formula & space group & case & theory & remark & unpaired electrons (charge +1) & unpaired electrons (charge -1) \\
\hline
BN (boron nitride) & #216 & Ag interstitial defect & r2SCAN meta-GGA & the spin is unsure; a lower state may be missing; the guest may have taken a host atom's site & 0.0 & 0.0 \\